Simulation summary

r2SCAN predicts that W$_{Ti}$ in C15 Cr$_2$Ti (1 of 8 replaced) has a lattice parameter a of 6.813 Å, an avg. dopant–NN distance (16 neighbors) of 2.853 Å and a ΔV/V (per-atom volumes) of -0.451 %.
r2SCAN predicts that Ta$_{Zr}$ in TiZr$_2$HfSi$_8$ [Amm2, No. 38] (Ta doping level: 25%) has a lattice parameter a of 7.257 Å, a unit cell dimension b of 3.621 Å, a unit cell dimension c of 14.36 Å, an avg. dopant–NN distance (10 neighbors) of 2.758 Å and a ΔV/V (per-atom volumes) of -1.715 %.
r2SCAN gives Pd$_{Ir}$ in IrKCs$_2$Br$_6$ [Fm-3m, No. 225] (1 of 4 replaced) a lattice parameter a of 11.24 Å, an avg. dopant–NN distance (6 neighbors) of 2.554 Å and a ΔV/V (per-atom volumes) of 0.496 %.
r2SCAN gives In substituting for Al (next to 2 P and 2 Sb) in Ga4Al2P3Sb3 [Cm] (1 in 6) a lattice parameter a of 13.59 Å, a unit cell dimension b of 4.118 Å, a unit cell dimension c of 11.69 Å, an avg. dopant–NN distance (4 neighbors) of 2.684 Å and a ΔV/V (per-atom volumes) of 1.117 %.